DFT (r2SCAN) run on beta-N4Si3, As_i, charge state +2, 1 unpaired electron (remark: rough, as an atom is too loosely held to be harmonic) finished: minimum principal value of the onsite force-constant tensor Φii of the arsenic atom = 1.8 eV/Å², intermediate principal value of the onsite force-constant tensor Φii of the arsenic atom = 7.2 eV/Å², maximum principal value of the onsite force-constant tensor Φii of the arsenic atom = 7.2 eV/Å²
hybrid DFT (HSE06) run on bixbyite In2O3 (Ia-3), As on O's site, charge +1, As relaxed off the site finished: minimum principal value of the onsite force-constant tensor Φii of the arsenic atom = 9.8 eV/Å², intermediate principal value of the onsite force-constant tensor Φii of the arsenic atom = 18.0 eV/Å², maximum principal value of the onsite force-constant tensor Φii of the arsenic atom = 25.1 eV/Å²
hybrid DFT (HSE06) run on diamond-cubic Ge, As_Ge, charge state +1 finished: direction-independent on-site spring constant k of arsenic = 11.2 eV/Å²
DFT (r2SCAN) run on zinc-blende BP (F-43m), As on B's site, neutral (remark: rough, as its electronic state depends on the k-points) finished: minimum principal value of the onsite force-constant tensor Φii of the arsenic atom = 18.2 eV/Å², intermediate principal value of the onsite force-constant tensor Φii of the arsenic atom = 18.2 eV/Å², maximum principal value of the onsite force-constant tensor Φii of the arsenic atom = 18.9 eV/Å²
hybrid DFT (HSE06) run on B4 OZn, As_O, charge state -1 finished: minimum principal value of the onsite force-constant tensor Φii of the arsenic atom = 15.4 eV/Å², intermediate principal value of the onsite force-constant tensor Φii of the arsenic atom = 15.6 eV/Å², maximum principal value of the onsite force-constant tensor Φii of the arsenic atom = 15.6 eV/Å²
DFT (r2SCAN) run on MgO (Fm-3m), As on Mg's site, charge +3 finished: direction-independent on-site spring constant k of arsenic = 35.9 eV/Å²
DFT (r2SCAN) run on β-Ga2O3, As_O, charge state +1, on the threefold O site next to two tetrahedrally coordinated Ga atoms finished: minimum principal value of the onsite force-constant tensor Φii of the arsenic atom = 16.2 eV/Å², intermediate principal value of the onsite force-constant tensor Φii of the arsenic atom = 22.4 eV/Å², maximum principal value of the onsite force-constant tensor Φii of the arsenic atom = 26.4 eV/Å²
DFT (PBEsol) run on alpha-Al2O3 (R-3c), As on Al's site, charge +2 finished: minimum principal value of the onsite force-constant tensor Φii of the arsenic atom = 34.7 eV/Å², intermediate principal value of the onsite force-constant tensor Φii of the arsenic atom = 37.7 eV/Å², maximum principal value of the onsite force-constant tensor Φii of the arsenic atom = 37.7 eV/Å²
DFT (r2SCAN) run on cubic BN, As_i, charge state +3 finished: minimum principal value of the onsite force-constant tensor Φii of the arsenic atom = 45.0 eV/Å², intermediate principal value of the onsite force-constant tensor Φii of the arsenic atom = 51.5 eV/Å², maximum principal value of the onsite force-constant tensor Φii of the arsenic atom = 51.5 eV/Å²
DFT (r2SCAN) run on zinc blende AsIn (remark: the host's gap nearly or wholly closes in this functional) finished: direction-independent on-site spring constant k of arsenic = 9.4 eV/Å²